HSE06+D3(BJ) gives As2S3 (diarsenic trisulfide) (space group P2_1/m) (lattice fixed to that of Sb2S3) a spectral reflectance at 589 nm of 54.75 %, an index of refraction at 589 nm of 4.895, an imaginary refractive index (589 nm) of 2.919, an index of refraction at 193 nm of 1.406 and an imaginary refractive index (193 nm) of 1.886. In experiments on unstrained As2S3 (amorphous, glass), the refractive index is 2.3815 (at 10000 nm).
DFT-r2SCAN gives Ti3Sc2N4 (space group P-3m1) (lattice fixed to that of Sc2Zr3N4) a spectral reflectance at 589 nm of 32.89 %, an index of refraction at 589 nm of 2.460, an imaginary refractive index (589 nm) of 1.640, an index of refraction at 193 nm of 2.193 and an imaginary refractive index (193 nm) of 1.857.
DFT-r2SCAN predicts that Cu4Ti3Co (space group P4mm) has a spectral reflectance at 589 nm of 61.15 %, an index of refraction at 589 nm of 2.673, an imaginary refractive index (589 nm) of 3.745, an index of refraction at 193 nm of 1.026 and an imaginary refractive index (193 nm) of 1.927.
DFT-r2SCAN gives YCuO3 (space group R-3c) (remark: doubtful: two programs disagree under PBEsol) a spectral reflectance at 589 nm of 30.11 % and an imaginary refractive index (589 nm) of 1.541.
DFT-r2SCAN predicts that NbZrCN (space group Pmma) (biaxial ε_∥ = +1%, (001) plane) has a spectral reflectance at 589 nm of 39.93 %, an index of refraction at 589 nm of 2.382, an imaginary refractive index (589 nm) of 2.103, an index of refraction at 193 nm of 2.265 and an imaginary refractive index (193 nm) of 2.332.
r²SCAN+rVV10 gives Al3InBSb5 (space group R3m) a spectral reflectance at 589 nm of 37.65 %, an index of refraction at 589 nm of 4.092, an imaginary refractive index (589 nm) of 0.566, an index of refraction at 193 nm of 0.838 and an imaginary refractive index (193 nm) of 2.336.
DFT-PBEsol gives GaMgB4 (space group Immm) a spectral reflectance at 589 nm of 66.49 %, an index of refraction at 589 nm of 2.244, an imaginary refractive index (589 nm) of 4.033, an index of refraction at 193 nm of 2.332 and an imaginary refractive index (193 nm) of 2.407.
DFT-r2SCAN predicts that YSe2 (yttrium diselenide) (space group P4_2/mnm) has a spectral reflectance at 589 nm of 4.070 %, an index of refraction at 589 nm of 1.357, an imaginary refractive index (589 nm) of 0.320, an index of refraction at 193 nm of 1.969 and an imaginary refractive index (193 nm) of 1.163.